First-principles data

1. C2/m BiSe2(100) on F-43m InAs(110): r²SCAN+rVV10 work of separation 0.80 J/m², interface dipole 0.55 eV